MnCo10Ga4Al5 (space group I4/m) was studied in r²SCAN, where its enthalpy of formation equals -0.4 eV per atom.
hexagonal ZnRbF3 (space group P6_3/mmc) was studied in r²SCAN, where its enthalpy of formation equals -2.8 eV per atom.
Within BEEF-vdW, TiZnGa2 intermetallic (space group P4/mmm) is found to have an enthalpy of formation of -0.3 eV per atom.
Within r²SCAN, Ta35MoN18 (tantalum molybdenum nitride) (space group Cm) is found to have an enthalpy of formation of -1.0 eV per atom.
Within PBEsol, Ni3ZnN (space group Pm-3m) is found to have an enthalpy of formation of -0.2 eV per atom.
Ge7As6 (space group C2/m) was studied in r²SCAN, where its enthalpy of formation equals 0.0 eV per atom.
HfTa2C2 (hafnium tantalum carbide) (space group P6_3mc) (NM calculation) was studied in r²SCAN, where its enthalpy of formation equals -0.8 eV per atom.
W4Si11N20 (space group P-3m1) was studied in r²SCAN, where its enthalpy of formation equals -1.1 eV per atom.